Computed values

At the PBEsol on rescaled r2SCAN geometries level, the N-S pair (interstitial N and S on Cu's site) in copper in Fm3̄m (3.97 Å pair in a 108-site cell, 1 host atom common to both first shells, N–Cu coordination number 6) (remark: not checked against measurements; may not be converged with the k-mesh) shows a binding energy (positive if they attract) of -0.026 eV.